DFT results

With PET-OMAD-S (machine-learned potential), we obtain for the TaOs2Al (110) surface [Fm-3m, No. 225] (6.5 Å slab) a surface energy of 2.99 J m-2. With PBE, we obtain for the (010) surface of NbRu3Al2 [Cmmm] (19.1 Å film) (remark: doubtful: it includes the strain energy of another functional's geometry) a surface energy of 2.13 J m-2. Calculations on the (0001) surface of Nb3S4 [P63/m] (8.4 Å film) with LDA (remark: doubtful: it includes the strain energy of another functional's geometry) yield a surface energy of 1.36 J m-2. In the lab, Co (Fm-3m) shows a mean surface energy of 2.282 J/m² (high temperature, near melting point). Calculations on the face-centered cubic Co (001) surface (19.4 Å slab) with MACE-MPA-0 (machine-learned potential) yield a surface energy of 2.61 J m-2. With PBE, we obtain for the (010) surface of TiTaGe2 [Amm2] (4.5 Å film) a surface energy of 1.57 J m-2. With PBE+D3(BJ), we obtain for the (11-20) surface of InAlPAs [P3m1] (8.1 Å film) (remark: doubtful: it includes the strain energy of another functional's geometry) a surface energy of 0.68 J m-2. Calculations on the CoAl2 (11-20) surface [P-3m1, No. 164] (5.5 Å slab) with CHGNet 0.3.0 (machine-learned potential) yield a surface energy of 1.35 J m-2. With PBEsol, we obtain for the rutile RhO2 (100) surface (8.9 Å slab) a surface energy of 1.78 J m-2. Calculations on the cubic CoGe (001) surface (4.6 Å slab) with LDA (remark: doubtful: it includes the strain energy of another functional's geometry) yield a surface energy of 1.66 J m-2. With PET-OMAD-S (machine-learned potential), we obtain for the MoSi3C4 (11-20) surface [P3m1, No. 156] (4.7 Å slab) a surface energy of 2.37 J m-2. Calculations on the (11-20) surface of LiSbO3 [R-3] (5.2 Å film) with SevenNet-l3i5 (machine-learned potential) yield a surface energy of 0.91 J m-2. Calculations on the ordered ZnS0.5Te0.5 (11-20) surface [R3m, No. 160] (4.0 Å slab) with PET-MAD-S 1.6 (machine-learned potential) yield a surface energy of 0.26 J m-2. With PBE, we obtain for the (0001) surface of trigonal Te [P3121] (9.9 Å film) a surface energy of 0.34 J m-2. With MACE-MPA-0 (machine-learned potential), we obtain for the M'-LuTaO4 (010) surface [P2/c, No. 13] (16.2 Å slab) a surface energy of 0.79 J m-2. With PBEsol, we obtain for the C54 TiSi2 (010) surface (6.1 Å slab) a surface energy of 2.15 J m-2. With PBEsol, we obtain for the LiCaP (10-10) surface [P-62m, No. 189] (18.0 Å slab) a surface energy of 1.08 J m-2.